## BiIn4As3 [P-43m, #215]
r²SCAN+rVV10 results
mean atomic volume: 30.4 A^3/atom

## GeTe2 (germanium ditelluride) [I-42d, #122]
at 0 K, r²SCAN+rVV10 results
largest component of the clamped Pockels tensor: 16.31 pm/V
largest product of refractive index cubed and clamped Pockels coefficient: 594.0 pm/V
maximum clamped electro-optic figure of merit n³r/ε (ε along the field): 39.091 pm/V

## GaAg2BSe4 [I-4, #82]
r²SCAN+rVV10, harmonic results
minimum r2SCAN phonon frequency at cell-doubling zone-boundary points (negative if imaginary): 23 cm^-1
max. phonon frequency at q = 0 (r2SCAN, without NAC): 545 cm^-1
lowest zone-centre optical mode frequency calculated with r2SCAN (negative if imaginary): 16 cm^-1
highest frequency in the r²SCAN phonon dispersion: 573 cm^-1

## AlGa2Te3 [C2/m, #12]
DD-r²SCANH with spin-orbit coupling results
calculated bandgap energy: 2.21 eV

## alpha-moly disilicide
anisotropic Eliashberg theory in r²SCAN results
anisotropic Eliashberg Tc (r2SCAN, with any spin-orbit correction): 0.0 K

## AgCaF4 [I4/mcm, #140]
DFT-HSE06 results
calculated bandgap energy: 3.20 eV

## CdCu2SiS4 [I-42m, #121]
DFT-r2SCAN results
density ρ: 4.31 g/cm3
ΔE vs. competing phases: -16 meV per atom
energy of cohesion: 3.80 eV/atom
measured: CdCu2SiS4 (wurtz-stannite, Pmn21): density = 4.258 g/cm³ (300 K, X-ray)

## MoMg3N4 [Pmn2_1, #31]
r²SCAN+rVV10 results
mean atomic volume: 12.7 A^3/atom

## AlSe (aluminium monoselenide) [P6_3/mmc, #194], (0001) surface
r²SCAN+rVV10 results
γ_surf: 0.12 J m⁻²

## InAgTeSe [Cc, #9]
r²SCAN+rVV10 results
bulk modulus: 49 GPa

## Fe5Ir7 [Cmmm]
DFT-PBEsol results
average current spin polarisation with electron–phonon scattering alone: -7 %
maximum spin polarization of the phonon-limited current over all directions: 15 %
unsigned mean current spin polarisation with phonon scattering alone: 7 %
phonon-limited electrical resistivity at 300 K in the lowest-resistivity direction: 24.64 μΩ·cm

## Sr4SeS3(110) surface [Pm-3m, #221]
DFT-r2SCAN results
γ_surf: 0.69 J m⁻²

## ZrLiSb [P4/nmm, #129]
r²SCAN+D4 results
density ρ: 6.05 g/cm3
ΔE vs. competing phases: 41 meV per atom
density of states at the Fermi level: 0.41 per eV per atom

## LaNi4Zn8 [I4/mmm]
DFT-r2SCAN results
bulk resistivity at room temperature: 26.6 μΩ·cm

## Nb4Bi2CaNa2O15 [Cmc2_1, #36]
DFT-r2SCAN results
ΔHf: -2.60 eV/atom

## 9R-barium ruthenium trioxide(02-21) surface [R-3m, #166]
DFT-r2SCAN results
γ_surf: 1.01 J m⁻²